DFT results

rock-salt yttrium monosulfide by derived from ABINIT (r²SCAN) and from the RPA on formation and cohesion (on r²SCAN's orbitals) -> discrepancy in energy of formation between the random-phase approximation and the exchange-correlation functional 0.022 eV per atom
Hf2N [Pnnm] by derived from our DFT code (r²SCAN) and from the RPA on formation and cohesion (on r²SCAN's orbitals) -> discrepancy in energy of formation between the random-phase approximation and the exchange-correlation functional 0.125 eV per atom
Ag5Zn4Al [P4/mmm] by derived from VASP (r²SCAN) and from the RPA on formation and cohesion (on r²SCAN's orbitals) -> discrepancy in energy of formation between the random-phase approximation and the exchange-correlation functional 0.035 eV per atom
MoCrAl₂B₂ [Amm2] by derived from our DFT code (r²SCAN) and from the RPA on formation and cohesion (on r²SCAN's orbitals) -> discrepancy in energy of formation between the random-phase approximation and the exchange-correlation functional 0.01 eV per atom
YScS₂ [R3̄m] by derived from ABINIT (r²SCAN) and from the RPA on formation and cohesion (on r²SCAN's orbitals) -> discrepancy in energy of formation between the random-phase approximation and the exchange-correlation functional 0.039 eV per atom
Mg₄Pd₃ [R3̄] by derived from our DFT code (r²SCAN) and from the RPA on formation and cohesion (on r²SCAN's orbitals) -> discrepancy in energy of formation between the random-phase approximation and the exchange-correlation functional 0.003 eV per atom
HfRh₆Ge₃P [P6̄m2] by derived from VASP (r²SCAN) and from the RPA on formation and cohesion (on r²SCAN's orbitals) -> discrepancy in energy of formation between the random-phase approximation and the exchange-correlation functional 0.042 eV per atom
Zr₃Tc₂Zn [P3̄m1] by derived from VASP (r²SCAN) and from the RPA on formation and cohesion (on r²SCAN's orbitals) -> discrepancy in energy of formation between the random-phase approximation and the exchange-correlation functional 0.039 eV per atom
Li₆Pd₂Si [R3̄m] by derived from VASP (r²SCAN) and from the RPA on formation and cohesion (on r²SCAN's orbitals) -> discrepancy in energy of formation between the random-phase approximation and the exchange-correlation functional 0.018 eV per atom
La3RuIn [Pm-3m] by derived from our DFT code (r²SCAN) and from the RPA on formation and cohesion (on r²SCAN's orbitals) -> discrepancy in energy of formation between the random-phase approximation and the exchange-correlation functional 0.311 eV per atom
Pd₄Au₄Cd [I4/mmm] by derived from our DFT code (r²SCAN) and from the RPA on formation and cohesion (on r²SCAN's orbitals) -> discrepancy in energy of formation between the random-phase approximation and the exchange-correlation functional 0.006 eV per atom
La₃Ni₂In₇ [Cmmm] by derived from VASP (r²SCAN) and from the RPA on formation and cohesion (on r²SCAN's orbitals) -> discrepancy in energy of formation between the random-phase approximation and the exchange-correlation functional 0.07 eV per atom
V5Si3B [P63/mcm] by derived from our DFT code (r²SCAN) and from the RPA on formation and cohesion (on r²SCAN's orbitals) -> discrepancy in energy of formation between the random-phase approximation and the exchange-correlation functional 0.074 eV per atom
Mg3ZrCu8 [P3m1] by derived from VASP (r²SCAN) and from the RPA on formation and cohesion (on r²SCAN's orbitals) -> discrepancy in energy of formation between the random-phase approximation and the exchange-correlation functional 0.00 eV per atom
wurtzite-derived Zn₃MoN₄ by derived from our DFT code (r²SCAN) and from the RPA on formation and cohesion (on r²SCAN's orbitals) -> discrepancy in energy of formation between the random-phase approximation and the exchange-correlation functional 0.138 eV per atom
Ca₈Y [I4/mmm] by derived from VASP (r²SCAN) and from the RPA on formation and cohesion (on r²SCAN's orbitals) -> discrepancy in energy of formation between the random-phase approximation and the exchange-correlation functional 0.005 eV per atom